BaBePH [P3m1] was studied in GGA-PBEsol, where its calculated E_g (direct) equals 2.065 eV. Sc2InAlN4 [P2/m] was studied in HSE, where its calculated E_g (direct) equals 2.712 eV. Within r2SCAN+rVV10, PbBi₂S₄ [R3̄m] is found to have a calculated E_g (direct) of 1.064 eV. Within mBEEF, Cs2SCl6 [Fm-3m] is found to have a calculated E_g (direct) of 2.754 eV.